DFT results

At the r2SCAN meta-GGA level, Ta3B2As in P63/mmc shows an energy of formation of -0.74 eV per atom. According to r2SCAN meta-GGA, Ti4Ru in R-3m has an energy of formation of -0.35 eV per atom. At the r2SCAN meta-GGA level, Na3YSc2Se6 in C2/m shows an energy of formation of -1.89 eV per atom. At the r2SCAN meta-GGA level, La5Pd2Al in I4/mcm shows an energy of formation of -0.52 eV per atom. At the r2SCAN meta-GGA level, Ca2Pt4CuSb3 in P-4m2 shows an energy of formation of -0.74 eV per atom. At the r2SCAN meta-GGA level, Sr4Ir in Fdd2 shows an energy of formation of -0.16 eV per atom. According to r²SCAN+rVV10, TlBa2InI6 in R3 has an energy of formation of -1.41 eV per atom. At the r2SCAN meta-GGA level, cubic lead hafnate in Pm-3m shows an energy of formation of -2.72 eV per atom.